Simulation summary

AlBa2O6Sb (No. 123), neutral O vacancy defect (Vac_O) (next to 2 Sb), calculated in a cell of 30 atoms / LDA / computed gap between filled and empty levels: 0.056 eV
As2Ga3Sb (No. 8), neutral Sb antisite on the As site (Sb_As) (site 1 of 4), calculated in a cell of 36 atoms / GGA-PBEsol / computed gap between filled and empty levels: 0.117 eV
CdZrSb2 (P3m1), neutral Sb interstitial, 36-atom cell / GGA-PBE / computed gap between filled and empty levels: 0.000 eV
Sc2InAl2N5 (R-3m), Mg substituting for Sc, 25% Mg / revTPSS / computed gap between filled and empty levels: 0.000 eV